Within HISS, a Br-for-O substitution (Br_O) in monoclinic hafnium(IV) oxide (P2₁/c) (O site type: 3 × Hf at mean 2.08 Å, spin polarization 1 μB at q = +2 and 0 μB at q = +1) (remark: it has rearranged away from the named sites; one charge is never the lowest (negative U); the host also self-traps holes; such barriers missed their lab check, and real ones can be far lower) is found to have a classical barrier for hole capture at charge state +1 (configuration-coordinate diagram) of 0.01 eV and a Marcus activation energy for hole capture by the defect in charge state +1 of 0.02 eV.
A Pd-for-Ga substitution (Pd_Ga) in wurtzite gallium mononitride (P6₃mc) (charge-state-specific ground-state geometry) was studied in HSE06 (remark: not checked against measurements), where its charge-state transition level (+/0) referenced to the VBM equals 0.57 eV, its pressure coefficient of the (+1/0) transition level relative to the valence band maximum equals 3 meV/GPa and its d[E_C − ε(+1/0)]/dP equals 35 meV/GPa.
gaseous WF5(NH2) (name: amidopentafluorotungsten) was studied in r2SCAN-D4//ωB97X-D3(BJ) (remark: not checked against measurements), where its IP_vert equals 11.25 eV, its first adiabatic ionization energy equals 10.09 eV, its vertical electron affinity (VEA) equals 1.76 eV, its EA_ad equals 2.27 eV and its VDE (anion) equals 2.72 eV.
Within ωB97X-D3(BJ), gaseous V(NMe2)⁻ (quartet, anion of: (dimethylamido)vanadium) is found to have a zero point energy (ZPE) of 2.186 eV.
Within PBEsol + harmonic transition-state theory on rescaled r2SCAN geometries and vibrations, F migration by the interstitial mechanism in ScAl (Pm-3m) (under 1 bar each of HF and H2, as if the solution stayed dilute and no compound formed) (remark: not checked against measurements; beyond the dilute limit, so only a formal value) is found to have a log₁₀ of the permeability Φ (atoms m⁻¹ s⁻¹) at 100 °C of 6.1.
Within HSE06 ΔSCF on r2SCAN+rVV10 geometries, a Si atom (in C3H9Si; bonded to 3 C, and to O of the surface) of reacted SiMe3Cl (split into C3H9Si (on O) and Cl (on In)) on bare bixbyite In2O3(111) (coverage 0.56 per nm²) (remark: not checked against measurements; other products may be lower) is found to have a Si 2p3/2 XPS chemical shift vs. Si bonded to 3 C and one Cl in gas-phase TMCS of -1.45 eV.
An As-for-Ga substitution (As_Ga) in corundum-type gallium sesquioxide (neutral, defect concentration 1 × 10²⁰ cm⁻³) was studied in HSE06 (partly with r2SCAN force constants) + T-matrix and Boltzmann transport (remark: the same calculation in r2SCAN missed its lab check), where its average rate of phonon scattering by defects at 1.5 THz equals 3.7 ns⁻¹, its average rate of phonon scattering by defects at 2 THz equals 26 ns⁻¹, its average rate of phonon scattering by defects at 3 THz equals 91 ns⁻¹, its average rate of phonon scattering by defects at 4 THz equals 79 ns⁻¹, its average rate of phonon scattering by defects at 6 THz equals 43 ns⁻¹ and its average rate of phonon scattering by defects at 8 THz equals 67 ns⁻¹.
Within r2SCAN+rVV10//rev-vdW-DF2, the reaction cyclo[C(CH2CH3)CHCH(O)CHCH]* + O* → cyclo[C(CHCH3)CHCH(O)CHCH]* + OH* on Ru(10-11) (remark: not checked against measurements) is found to have a surface reaction energy ΔE, each adsorbate in its own cell of -0.14 eV.
A Sb-for-N substitution (Sb_N) in wurtzite aluminium nitride (P6₃mc) (charge-state-specific ground-state geometry) was studied in HSE06 (remark: not checked against measurements), where its ΔE_f (q = +1, E_F = E_VBM) at a hydrostatic volume change ΔV/V_0 = -1.5% equals 448 meV, its ΔE_f (q = +1, E_F = E_VBM) at a hydrostatic volume change ΔV/V_0 = +1.5% equals -437 meV, its ΔE_form (-2% biaxial strain, (001) plane, q = +1, E_F at VBM) equals 942 meV, its ΔE_form (+2% biaxial strain, (001) plane, q = +1, E_F at VBM) equals -879 meV, its formation energy at -1% strain under [100] uniaxial stress relative to the unstrained crystal, charge state +1, energetically most favourable orientation, Fermi level at the valence band maximum equals 157 meV and its formation energy at +1% strain under [100] uniaxial stress relative to the unstrained crystal, charge state +1, energetically most favourable orientation, Fermi level at the valence band maximum equals -160 meV.
one In atom on freestanding graphene with a single C vacancy surrounded by 3 substitutional N atoms in place of its rim atoms (TS for passing through the sheet) was studied in r2SCAN+rVV10, where its E_def of the sheet equals 5.55 eV.
An O atom (bonded to 4 Hf at 2.06 to 2.37 Å; 4.2 Å into the amorphous HfO2 from the interface) in a stack of amorphous HfO2 on amorphous Al2O3 was studied in HSE06 ΔSCF (remark: atoms' shifts narrowly missed their lab check; one small model of the interface), where its O 1s CLS vs. mean BE inside a-HfO₂ equals 0.47 eV.
Within detailed balance with unit sticking on optB88-vdW//rev-vdW-DF2, adsorbed SiF₃CH₃ on the Si-terminated (011) facet of PtSi (axes chosen so that b < a < c) (remark: the same calculation in rev-vdW-DF2 missed its lab check on binding energies) is found to have a log10 of the rate constant for desorption in s⁻¹ at 200 °C of 11.8, a log10 of the rate constant for desorption in s⁻¹ at 300 °C of 12.4 and a log10 of the rate constant for desorption in s⁻¹ at 400 °C of 12.7.